Calculated properties

rhombohedral Sn₄S₆TeSe (space group R3m) by HSE03 (remark: doubtful: it includes the strain energy of another functional's geometry) → formation energy referenced to the R3̄m phases of Sn₂S₃Se and Sn₂S₃Te 4.915 meV atom⁻¹